Crystal, Case, Method, Remark, Result
hydrogen-terminated germanium (100)-(2×1) with one hydrogen atom at each end of every dimer, "band of the wag of CH2 bonded to C and N (mixed with the umbrella of CH3 bonded to C; 3 modes per cell) at the reacting site after the step Ge-H* + Hf(NEtMe)4 → Ge-Hf(NEtMe)3* + HNEtMe, simulation cell of 1.3 nm²", rev-vdW-DF2, not checked against measurements; the product may have lower forms, per-cell infrared absorption intensity for light polarized normal to the surface 11 km/mol
gas-phase dissociative ionization e⁻ + SeMe(vinyl) → Se(vinyl)⁺ (rearranged) + CH3 + 2 e⁻, -, CCSD(T)//ωB97X-D3(BJ), not checked against measurements; a ground state's spin is unsure, thermodynamic threshold energy at 0 K 11.05 eV